CoGaY (Pnma, #62) by r²SCAN -> shear elastic modulus 48 GPa, modulus of elasticity 121 GPa
GaTaF6 (R-3) by HSE -> calculated min. direct gap 5.84 eV
K3Sr5Sm4AsS11 (Pmma) by r2SCAN+rVV10 -> average volume per atom 26.7 Å^3/atom
gahnite (zinc aluminate) by HISS -> band gap calculated with HISS 7.13 eV, calculated HISS minimum direct gap minus fundamental gap 0.00 eV
Al7O12V (R3, #146) by r2SCAN+U -> bulk modulus 252 GPa
Ge2Pd9Si2Te4 (Cm, #8) by OFR2 -> crystallographic density Dx 7.90 g/cm3, N(EF) 0.35 per eV per atom
C49 TiSi2 (Cmcm), (150) surface by GGA-PBEsol -> WF 4.44 eV; vs experimental value: TiSi2 (Fddd): work function = 3.95 eV
Se8V5(100) surface (P-1, #2) by GGA-PBEsol -> WF 5.07 eV